First-principles data

We ran the study of adsorption in HSE06 (starting from r²SCAN's structures) on a (10-14)-oriented surface of MgHfO3 (magnesium hafnate) in R-3 (slab: large) and found that its ΔE_ads(OH) at the HSE06 level is 1.66 eV.

We ran the study of adsorption in HSE06 (starting from r²SCAN's structures) on the (001) surface of Y2Ge2O7 in P41212 (slab: large) and found that its ΔE_ads(OH) at the HSE06 level is 1.40 eV.

When a (111)-oriented surface of cubic scandium oxide (slab: large) is calculated with the study of adsorption in HSE06 (starting from r²SCAN's structures), the ΔE_ads(OH) at the HSE06 level is 1.30 eV.

When the (0001) surface of NaPb3SnV3O12 in P-3 (slab: large) is calculated with the study of adsorption in HSE06 (starting from r²SCAN's structures), the ΔE_ads(OH) at the HSE06 level is 1.34 eV.

We ran the study of adsorption in HSE06 (starting from r²SCAN's structures) on a (001)-oriented surface of TlCaPb2SnV3O12 in P-1 (slab: large) and found that its ΔE_ads(OH) at the HSE06 level is 1.42 eV.

We ran the study of adsorption in HSE06 (starting from r²SCAN's structures) on a (20-1)-oriented surface of La2Gd4O9 in C2/m (slab: large) and found that its ΔE_ads(OH) at the HSE06 level is 1.75 eV.

We ran the study of adsorption in HSE06 (starting from r²SCAN's structures) on a (100)-oriented surface of zircon-type lutetium orthovanadate in I41/amd (slab: large) and found that its ΔE_ads(OH) at the HSE06 level is 2.38 eV.

When a (010)-oriented surface of triclinic copper tungstate (slab: large) is calculated with the study of adsorption in HSE06 (starting from r²SCAN's structures), the ΔE_ads(OH) at the HSE06 level is 2.49 eV.

When a (01-12)-oriented surface of delafossite cuprous ferrite is calculated with the study of adsorption in HSE06 (starting from r²SCAN's structures), the ΔE_ads(OH) at the HSE06 level is 1.14 eV.

We ran the study of adsorption in HSE06 (starting from r²SCAN's structures) on a (100)-oriented surface of Fe2Mo3O12 (ferric molybdate) in Pbcn (slab: large) and found that its ΔE_ads(OH) at the HSE06 level is 2.71 eV.

We ran the study of adsorption in HSE06 (starting from r²SCAN's structures) on a (0001)-oriented surface of ilmenite-type sodium bismuthate (slab: large) and found that its ΔE_ads(OH) at the HSE06 level is 2.48 eV.

We ran the study of adsorption in HSE06 (starting from r²SCAN's structures) on the (110) surface of TiO2 in I4/mmm (slab: large) and found that its ΔE_ads(OH) at the HSE06 level is 2.37 eV.